DFT results

MgTi(BO3)2 in No. 148 | hybrid DFT (HSE06) | computed direct band gap: 4.69 eV
La2AuGe2 in I41/amd | DFT (r2SCAN) | max. atomic moment: 0.06 Bohr magnetons | magnetisation μ0M: 0.00 T | Fermi-level spin polarization magnitude: 3 % | energy of the lowest non-ferromagnetic order relative to the ferromagnetic state: 6.3 meV per magnetic atom
Zn3HfO5 in No. 7 | DFT (r2SCAN) | ΔHf: -2.3 eV per atom
La2Th3 in R-3m | r2SCAN+rVV10 | net magnetic moment μ: 0.0 μB/atom
Sr2LaO3 in No. 164 | DFT (r2SCAN) | volume per atom: 20 Å³/atom
Al3C in No. 1 | DFT (r2SCAN) | ΔHf: -0.1 eV per atom
CoGa2 in P4/mmm | DFT (LDA) | net magnetic moment μ: 0.0 μB/atom
CrVSiO4F in No. 15 | DFT (r2SCAN) | ΔHf: -2.7 eV per atom
Mg3Bi in No. 139, spin-unpolarized | r2SCAN+rVV10 | theoretical density: 4.90 g/cm³ | cohesion energy: 2.09 eV per atom | DOS at the Fermi level: 0.357 per eV per atom
Cs2Ba3Bi4 in No. 14, (0 1 0)-oriented surface | r2SCAN+rVV10 | surface formation energy: 0.5 J m-2
Fe3C in R-3c | DFT (r2SCAN) | theoretical density: 7.33 g/cm³ | E_compound − E_competing phases: 157 meV per atom | cohesion energy: 5.25 eV per atom | DOS at the Fermi level: 0.47 per eV per atom; vs experimental value: Fe3C (Pnma): density = 7694 kg/m³ (298 K)
NaZnBi6 in No. 12 | DFT (r2SCAN) | volume per atom: 33 Å³/atom
copper(I) fluoride (CuF) in No. 63 | DFT (r2SCAN) | net magnetic moment μ: 0.0 μB/atom
CaPb2IrO6 in No. 14 | DFT (r2SCAN) | ΔHf: -1.5 eV per atom
BiTiO3 in No. 99 | r2SCAN+U+rVV10 | net magnetic moment μ: 0.2 μB/atom
Gd3In5O12 in No. 148 | DFT (r2SCAN) | theoretical density: 7.30 g/cm³ | E_compound − E_competing phases: 41 meV per atom | cohesion energy: 5.42 eV per atom
LuMgFe4Si4 in No. 123, double counting: fixed, bands: pbesol, kelvin: 600 | PBEsol+DMFT at 600 K with a fixed double counting | magnetic-ion share of the DMFT DOS at the gap edge where that share is smaller (0 if gapless or if a wide band sets the gap): 0.00 %
Sc3ZrN in No. 10 | DFT (r2SCAN) (remark: the magnetic order is undecided) | net magnetic moment μ: 0.2 μB/atom
Ti4Mo2Fe7 in No. 166 | DFT (r2SCAN) | ΔHf: -0.1 eV per atom
V3Ni6ZnGa2 in No. 164, double counting: fixed, bands: pbesol, kelvin: 600 | PBEsol+DMFT at 600 K with a fixed double counting | magnetic-ion share of the DMFT DOS at the gap edge where that share is smaller (0 if gapless or if a wide band sets the gap): 0.00 %
WSi3 in No. 223 | DFT (r2SCAN) | volume per atom: 14 Å³/atom
FeGaO3 in P63/mmc, (10-14) surface | r2SCAN+U | vacuum work function: 6.3 eV
Y3MnO6 in P1 | r2SCAN+U | computed direct band gap: 1.79 eV
SrMn2P2 in No. 139 | r2SCAN+rVV10 | computed energy gap: 0.4 eV